Calculated properties

CrMo2N6Ta3 (P3m1) / DFT (PBE) / D(E) averaged from about 0.4 eV below to about 0.4 eV above EF 0.437 states/eV per atom
Al2GaInSe6 (R3) / DFT (PBE) (remark: doubtful) / D(E) averaged from about 0.4 eV below to about 0.4 eV above EF 0.024 states/eV per atom
HgPbS2 (P4/mmm) / SCAN / D(E) averaged from about 0.4 eV below to about 0.4 eV above EF 0.205 states/eV per atom
NbO4W (P-6m2) / PBE+D3(BJ) (remark: doubtful) / D(E) averaged from about 0.4 eV below to about 0.4 eV above EF 0.330 states/eV per atom
Ba3Sr (Fm-3m) / DFT (PBEsol) / D(E) averaged from about 0.4 eV below to about 0.4 eV above EF 1.436 states/eV per atom / G_Hill 6.17 GPa / Hill-averaged Young's modulus 15.41 GPa / ΔH_mix from the Im-3m end members Sr and Ba 3.231 meV atom⁻¹ / isotropic Poisson ratio (VRH) 0.248
Sr2Hf2Pb2Bi (Cc) / DFT (PBE) / D(E) averaged from about 0.4 eV below to about 0.4 eV above EF 0.732 states/eV per atom
Ag2Si2Sr (I4/mmm), point defect Sn(Si), site fraction 1/10 / DFT (r2SCAN) / D(E) averaged from about 0.4 eV below to about 0.4 eV above EF 0.303 states/eV per atom
Ge15P (Fmm2), middle pair / AM05 / D(E) averaged from about 0.4 eV below to about 0.4 eV above EF 0.206 states/eV per atom
GePd2Pt2Sn (Pmmm), point defect In(Pd), 25% In-doped / WC / D(E) averaged from about 0.4 eV below to about 0.4 eV above EF 0.383 states/eV per atom
AsBiLi2Mg2 (Pmm2), point defect V(Mg)[0] (11-fold site), periodic cell with 36 atoms / DFT (PBEsol) / D(E) averaged from about 0.4 eV below to about 0.4 eV above EF 0.179 states/eV per atom
MgSb2Sn (R3m) / DFT (r2SCAN) / D(E) averaged from about 0.4 eV below to about 0.4 eV above EF 0.161 states/eV per atom
In5AlN2Sb4 (Pm), Ge substituting for In (site 3 of 5), 10% Ge / DFT (PBE) / D(E) averaged from about 0.4 eV below to about 0.4 eV above EF 0.231 states/eV per atom
InGaNAs (R3m) / DFT (PBE) (remark: doubtful) / D(E) averaged from about 0.4 eV below to about 0.4 eV above EF 0.091 states/eV per atom
MnS (Fm-3m), Cr substituting for Mn, 25% Cr / DFT (PBEsol) (remark: not the ground state) / D(E) averaged from about 0.4 eV below to about 0.4 eV above EF 0.645 states/eV per atom / spin polarization near EF -5.94 % / net spin magnetic moment per cell 16.11 Bohr magnetons / largest local magnetic moment (spin contribution) 3.823 Bohr magnetons
Al2Ni3Ti3 (Pm) / DFT (PBEsol) / D(E) averaged from about 0.4 eV below to about 0.4 eV above EF 0.918 states/eV per atom
C2Mo3P (R32) / DFT (PBEsol) / D(E) averaged from about 0.4 eV below to about 0.4 eV above EF 0.295 states/eV per atom
As4TaW (Cm) / DFT-LDA / D(E) averaged from about 0.4 eV below to about 0.4 eV above EF 0.412 states/eV per atom
CSi7 (P-43m) / DFT (PBE) / D(E) averaged from about 0.4 eV below to about 0.4 eV above EF 0.084 states/eV per atom / highest Γ-point phonon frequency of the simulation cell 573.7 1/cm / ΔH_mix from the Fd-3m end members C and Si 171.7 meV atom⁻¹
TaNbC2 (P-6m2) / DFT-LDA / D(E) averaged from about 0.4 eV below to about 0.4 eV above EF 0.387 states/eV per atom
TiGeSi (Fdd2), Zr substituting for Ti, 8.33% Zr / DFT (PBEsol) / D(E) averaged from about 0.4 eV below to about 0.4 eV above EF 0.357 states/eV per atom
Co2Pd (Immm), Ni substituting for Co, 25% Ni / DFT-LDA / D(E) averaged from about 0.4 eV below to about 0.4 eV above EF 1.109 states/eV per atom / spin polarization near EF -62.27 % / net spin magnetic moment per cell 6.539 Bohr magnetons / largest local magnetic moment (spin contribution) 1.768 Bohr magnetons
SnGe6C (P3m1), Sb substituting for Sn, 1 in 4 / DFT (PBE) / D(E) averaged from about 0.4 eV below to about 0.4 eV above EF 0.129 states/eV per atom
MoS8Ta2W (Pmm2) / DFT-LDA / D(E) averaged from about 0.4 eV below to about 0.4 eV above EF 0.411 states/eV per atom
Co2NiS4 (I41/amd), point defect Pb(Co), site fraction 1/8 / DFT (r2SCAN) / D(E) averaged from about 0.4 eV below to about 0.4 eV above EF 0.570 states/eV per atom